Within DFT-HSE06, Ni on W's site beside an adatom of H in free-standing monolayer 2H-WSe2 (remark: such values missed their lab check) is found to have a transition level above valence band (+1/0) of 0.41 eV, a transition level below conduction band (+1/0) of 1.66 eV, a transition level relative to the vacuum level (+1/0) of -5.06 eV, a transition level above valence band (0/-1) of 1.22 eV, a transition level below conduction band (0/-1) of 0.86 eV and a transition level relative to the vacuum level (0/-1) of -4.26 eV.

A C interstitial defect (C_i) in rhombohedral YOF was studied in G0W0@r²SCAN + r²SCAN relaxation energies (remark: a lower state may be missing; the host's gap may be too narrow; not converged with the cell's size; not checked against measurements), where its transition level above valence band (-1/-2) equals 4.83 eV.

A Si atom occupying a N lattice site (SiN) in Al7 B1 N8 (space group #8) (an ordered alloy, on the 2a site with 1 B + 3 Al neighbours at a mean 1.83 Å) was studied in G0W0@r²SCAN + r²SCAN relaxation energies (remark: the host's gap may be too narrow; not converged with the cell's size; not checked against measurements), where its transition level above valence band (0/-1) equals 3.47 eV.

Within HISS, a defect pair of a P atom occupying a C lattice site and a Ti atom occupying a Si lattice site (PC–TiSi) in 4H-SiC (on the quasi-cubic site of C and the quasi-cubic site of Si, net spin 0 μB at charge +1 and 1 μB at charge 0) (remark: this method missed its lab check) is found to have a transition level above valence band (+1/0) of 2.46 eV and a transition level below conduction band (+1/0) of 1.22 eV.

Within DD-r²SCAN, a defect pair of an In atom occupying a Zn lattice site and a N atom occupying an O lattice site (InZn–NO) in wurtzite ZnO (in its lowest form at each charge) (remark: its two charges lie on unlike sites or axes; not checked against measurements) is found to have a transition level above valence band (+1/0) of 1.09 eV, a pressure coefficient of the transition level's height above the valence band (+1/0) of -14 meV/GPa and a pressure coefficient of the transition level's depth below the conduction band (+1/0) of 30 meV/GPa.

A Cu interstitial defect (Cu_i) in ordered GeSe0.25S0.75 (space group #2) (an ordered alloy) was studied in r²SCAN+rVV10 with HSE06 band edges (remark: a lower state may be missing; less sure for a partly filled d or f shell), where its transition level above valence band (+1/-1) equals 1.10 eV and its transition level below conduction band (+1/-1) equals 0.52 eV.

Within DFT-r2SCAN, Ta on In's site in zinc-blende InP (space group F-43m) (net spin 1 μB at charge +1 and 2 μB at charge 0) (remark: this method missed its lab check) is found to have a transition level above valence band (+1/0) of 0.72 eV and a transition level below conduction band (+1/0) of 0.31 eV.

A Fe atom occupying a Pb lattice site (FePb) in tetragonal perovskite PbTiO3 was studied in DFT-HSE06 (remark: less sure for a partly filled d or f shell; the host's gap is unsure; this method missed its lab check), where its transition level above valence band (+1/0) equals 1.35 eV and its transition level below conduction band (+1/0) equals 1.76 eV.

Within DFT-r2SCAN, a defect pair of an Al atom occupying a Si lattice site and a missing O atom (AlSi–VO) in O4 Si1 Zr1 (space group #141) (in its lowest form at each charge) (remark: not checked against measurements) is found to have a transition level above valence band (+1/0) of 2.99 eV, a pressure coefficient of the transition level's height above the valence band (+1/0) of -10 meV/GPa and a pressure coefficient of the transition level's depth below the conduction band (+1/0) of 38 meV/GPa.

A defect pair of an Al atom occupying a Zr lattice site and a C atom occupying an O lattice site (AlZr–CO) in monoclinic ZrO2 (space group #14) (in its lowest form at each charge) was studied in DFT-HSE06 (remark: not checked against measurements), where its transition level above valence band (+2/+1) equals 3.29 eV, its pressure coefficient of the transition level's height above the valence band (+2/+1) equals -12 meV/GPa and its pressure coefficient of the transition level's depth below the conduction band (+2/+1) equals 8 meV/GPa.

Within DFT-r2SCAN, a vanadium atom occupying a Ga lattice site in monoclinic Ga2O3 (on the Ga site with 6 O neighbours at a mean 2.00 Å, net spin 1 μB at charge +1 and 2 μB at charge 0) (remark: this method missed its lab check) is found to have a transition level above valence band (+1/0) of 1.88 eV and a transition level below conduction band (+1/0) of 1.14 eV.

Within r²SCAN with HSE06 band edges, a Pt interstitial defect (Pt_i) in cubic Sc2O3 (space group #206) (remark: a lower state may be missing; spin-orbit coupling matters here, and is left out; less sure for a partly filled d or f shell; an unsure finite-size correction; a charge may not be stable; the host's gap may be too narrow) is found to have a transition level above valence band (+4/+3) of 1.69 eV, a transition level below conduction band (+4/+3) of 4.00 eV, a transition level above valence band (+3/+2) of 1.80 eV and a transition level below conduction band (+3/+2) of 3.89 eV.

A Ta atom occupying an Al lattice site (TaAl) in ordered AlSb0.5As0.5 (space group #115) (an ordered alloy) was studied in DFT-HSE06 (remark: spin-orbit coupling matters here, and is left out; less sure for a partly filled d or f shell; a charge may not be stable), where its transition level above valence band (+2/+1) equals 0.06 eV and its transition level below conduction band (+2/+1) equals 1.28 eV.

Within DFT-HSE06, a defect pair of a Hf atom occupying an Al lattice site and a Zn atom occupying an Al lattice site (HfAl–ZnAl) in wurtzite AlN (in its lowest form at each charge) (remark: not checked against measurements) is found to have a transition level above valence band (+1/0) of 0.40 eV, a pressure coefficient of the transition level's height above the valence band (+1/0) of -2 meV/GPa and a pressure coefficient of the transition level's depth below the conduction band (+1/0) of 46 meV/GPa.

Within HSE06 + a hydrogenic model with r²SCAN's band mass, interstitial Au in Ge4Se3S (space group P-1) (an ordered alloy) (remark: a lower state may be missing; spin-orbit coupling matters here, and is left out; less sure for a partly filled d or f shell; this method missed its lab check) is found to have a transition level above valence band (+1/0) of 1.45 eV and a transition level below conduction band (+1/0) of 0.01 eV.

Within DFT-r2SCAN, N on O's site next to P on Si's site in HfSiO4 (space group I41/amd) (in its lowest form at each charge) (remark: not checked against measurements) is found to have a transition level above valence band (+1/0) of 0.93 eV, a pressure coefficient of the transition level's height above the valence band (+1/0) of -5 meV/GPa and a pressure coefficient of the transition level's depth below the conduction band (+1/0) of 30 meV/GPa.

Within DD-RSH-CAM, a Ge atom occupying a Se lattice site (GeSe) in ordered ZnSe0.25S0.75 (space group #215) (an ordered alloy) is found to have a transition level above valence band (+1/0) of 1.53 eV, a transition level below conduction band (+1/0) of 2.18 eV, a transition level above valence band (0/-1) of 2.23 eV, a transition level below conduction band (0/-1) of 1.48 eV, a transition level above valence band (-1/-2) of 2.96 eV and a transition level below conduction band (-1/-2) of 0.75 eV.

Within HSEsol, a defect pair of an Al atom occupying a Mg lattice site and a missing Mg atom (AlMg–VMg) in rock-salt MgO (in its lowest form at each charge) (remark: not checked against measurements) is found to have a transition level above valence band (+1/0) of 0.38 eV, a pressure coefficient of the transition level's height above the valence band (+1/0) of -4 meV/GPa and a pressure coefficient of the transition level's depth below the conduction band (+1/0) of 67 meV/GPa.

Within HISS, a N atom occupying an O lattice site (NO) in sapphire (Al2O3) (net spin 0 μB at charge +1 and 1 μB at charge 0) (remark: the spin is unsure; this method missed its lab check) is found to have a transition level above valence band (+1/0) of 1.73 eV and a transition level below conduction band (+1/0) of 7.71 eV.

A Mo atom occupying a Sb lattice site (MoSb) in stibnite Sb2S3 (space group #62) (on the 4c site with 5 S neighbours at a mean 2.70 Å) was studied in r²SCAN+rVV10 with HSE06 band edges (remark: less sure for a partly filled d or f shell; the carriers may be the host's own), where its transition level above valence band (0/-2) equals 1.46 eV and its transition level below conduction band (0/-2) equals 0.37 eV.

Within dielectric-dependent range-separated hybrid r²SCAN, H_ad–Mn_Mo complex, free-standing 2H-phase MoTe2 single layer (remark: the same atoms are lower as another defect; such values missed their lab check) is found to have a transition level above valence band (+1/0) of 0.56 eV, a transition level below conduction band (+1/0) of 1.34 eV, a transition level relative to the vacuum level (+1/0) of -4.84 eV, a transition level above valence band (0/-1) of 1.10 eV, a transition level below conduction band (0/-1) of 0.80 eV and a transition level relative to the vacuum level (0/-1) of -4.30 eV.

A defect pair of a Ga atom occupying a Si lattice site and a H interstitial defect (Ga_Si–H_i) in low quartz (SiO2) (in its lowest form at each charge) was studied in DD-r²SCAN (remark: the pair may not be bound; not checked against measurements), where its transition level above valence band (0/-2) equals 8.36 eV, its pressure coefficient of the transition level's height above the valence band (0/-2) equals 34 meV/GPa and its pressure coefficient of the transition level's depth below the conduction band (0/-2) equals 95 meV/GPa.

A P interstitial defect (P_i) in rock-salt PbS was studied in DFT-HSE06 (remark: a lower state may be missing; spin-orbit coupling matters here, and is left out; this method missed its lab check), where its transition level above valence band (+3/-1) equals 0.44 eV and its transition level below conduction band (+3/-1) equals 0.37 eV.

A Zr atom occupying an Y lattice site (ZrY) in cubic Y2O3 (space group #206) (on the Y site with 6 O neighbours at a mean 2.28 Å, net spin 1 μB at charge 0 and 0 μB at charge -1, in a metastable form at charge 0) was studied in DFT-HSE06, where its transition level above valence band (0/-1) equals 5.25 eV and its transition level below conduction band (0/-1) equals 0.41 eV.